Computed values

Formula & Space group & System & Method & Remark & Result \\
\hline
Ru2PtAg(11-20) surface & R3m, No. 160 & 5.4 Å film & HSE06 & - & electronic density of states near the Fermi level (within about 0.2 eV) 0.704 states/eV per atom \\
SrLa4 & I4/mmm, No. 139 & - & r²SCAN & - & electronic density of states near the Fermi level (within about 0.2 eV) 1.398 states/eV per atom \\
LaPdNiGe2 & P4/nmm & (100) surface, 8.4 Å film & SOGGA & - & electronic density of states near the Fermi level (within about 0.2 eV) 0.477 states/eV per atom \\
WAlO4(100) surface & Cmmm, No. 65 & 9.5 Å film & WC & - & electronic density of states near the Fermi level (within about 0.2 eV) 0.304 states/eV per atom \\
Nb2RhCo(110) surface & P4/mmm, No. 123 & 5.9 Å film & r2SCAN-L & - & electronic density of states near the Fermi level (within about 0.2 eV) 1.246 states/eV per atom \\
Ca2Ag6Zn(0001) surface & P-3m1, No. 164 & 12.1 Å film & PBEsol & doubtful & electronic density of states near the Fermi level (within about 0.2 eV) 0.323 states/eV per atom \\
SrLaIr2Ga2 & P-3m1, No. 164 & - & LDA & - & electronic density of states near the Fermi level (within about 0.2 eV) 0.683 states/eV per atom \\
Rh2Al3(10-10) surface & P-3m1, No. 164 & 10.8 Å film & rev-vdW-DF2 & doubtful & electronic density of states near the Fermi level (within about 0.2 eV) 0.478 states/eV per atom \\
RbCuTe3 & C2/c, No. 15 & - & PBEsol & doubtful & electronic density of states near the Fermi level (within about 0.2 eV) 0.289 states/eV per atom \\
WTaAs3(001) surface & C2/m, No. 12 & 8.0 Å film & HSE06 & - & electronic density of states near the Fermi level (within about 0.2 eV) 0.380 states/eV per atom \\
Zr4PdAg(110) surface & P4/mmm, No. 123 & 9.3 Å film & HSE06 & - & electronic density of states near the Fermi level (within about 0.2 eV) 0.714 states/eV per atom \\
AuBi2As & - & (11-20)-oriented slab, about 10 Å thick (on the ordered crystal's own axes) & LDA & doubtful & electronic density of states near the Fermi level (within about 0.2 eV) 0.438 states/eV per atom \\
CuIn5(100) surface & I4/mcm, No. 140 & 7.0 Å film & r²SCAN & - & electronic density of states near the Fermi level (within about 0.2 eV) 0.510 states/eV per atom \\
Hf3S2SeTe3 & R3, No. 146 & atomically thin sheet, 4 layers & rVV10 & - & electronic density of states near the Fermi level (within about 0.2 eV) 0.213 states/eV per atom \\
Au3Sb2 & Pbam, No. 55 & - & LDA & doubtful & electronic density of states near the Fermi level (within about 0.2 eV) 0.378 states/eV per atom \\
NbW2 & Cmmm & - & r2SCAN+rVV10 & - & electronic density of states near the Fermi level (within about 0.2 eV) 0.417 states/eV per atom \\
TiIrAl2(100) surface & I-4m2, No. 119 & 5.8 Å film & vdW-DF-cx & - & electronic density of states near the Fermi level (within about 0.2 eV) 0.673 states/eV per atom \\
La2Sc2Bi2P(100) surface & I4/mmm, No. 139 & 7.3 Å film & HSE06 & - & electronic density of states near the Fermi level (within about 0.2 eV) 0.811 states/eV per atom \\
Sc5HfN6(010) surface & C2/m, No. 12 & 14.2 Å film & BEEF-vdW & - & electronic density of states near the Fermi level (within about 0.2 eV) 0.189 states/eV per atom \\
MgZr3Pt2PdAl2(010) surface & Amm2, No. 38 & 12.4 Å film & r2SCAN+SOC & - & electronic density of states near the Fermi level (within about 0.2 eV) 0.662 states/eV per atom \\
Zr2Rh2Ag(100) surface & P4/mbm, No. 127 & 11.2 Å film & WC & doubtful & electronic density of states near the Fermi level (within about 0.2 eV) 0.871 states/eV per atom \\
CrB-type VB(100) surface & Cmcm, No. 63 & 9.0 Å film & PBEsol & - & electronic density of states near the Fermi level (within about 0.2 eV) 0.689 states/eV per atom \\
MoCr & - & (110)-oriented slab, about 10 Å thick, with Ti for the outermost Cr & r²SCAN & - & electronic density of states near the Fermi level (within about 0.2 eV) 0.681 states/eV per atom \\
La3CoAl3Sn2 & P-62m, No. 189 & - & HSE12s & - & electronic density of states near the Fermi level (within about 0.2 eV) 0.237 states/eV per atom \\
Gd2B3C2(010) surface & Cmmm, No. 65 & 13.6 Å film & PBEsol+SOC & - & electronic density of states near the Fermi level (within about 0.2 eV) 0.384 states/eV per atom; largest local magnetic moment (spin contribution) 6.765 μB; maximum absolute local orbital moment 0.039 μB \\
TiV5(100) surface & Cmmm, No. 65 & 4.3 Å film & r2SCAN+D3(BJ)-ATM & - & electronic density of states near the Fermi level (within about 0.2 eV) 1.086 states/eV per atom \\
Sc4Cu2ZnAl & R-3m & - & r2SCAN+rVV10 & - & electronic density of states near the Fermi level (within about 0.2 eV) 0.695 states/eV per atom \\
Mg2LaZn2Sn2(11-20) surface & R-3m, No. 166 & 4.7 Å film & r²SCAN & - & electronic density of states near the Fermi level (within about 0.2 eV) 0.490 states/eV per atom \\
MgMnCu2S4 & I-42m & (100) surface, 13.3 Å film & r²SCAN & - & electronic density of states near the Fermi level (within about 0.2 eV) 0.297 states/eV per atom; spin polarization around the Fermi energy 97.75 %; largest local magnetic moment (spin contribution) 4.057 μB \\
Ti3C2N(010) surface & Immm, No. 71 & 4.3 Å film & PBEsol & - & electronic density of states near the Fermi level (within about 0.2 eV) 0.329 states/eV per atom \\
Ru2BiO6(11-20) surface & P-31m, No. 162 & 7.8 Å film & HSE06 & - & electronic density of states near the Fermi level (within about 0.2 eV) 0.217 states/eV per atom \\
MgPd2Sb & Fm-3m & - & MGGAC & - & electronic density of states near the Fermi level (within about 0.2 eV) 0.302 states/eV per atom; mean Fermi velocity ⟨vF⟩ 8.589 10⁵ m/s \\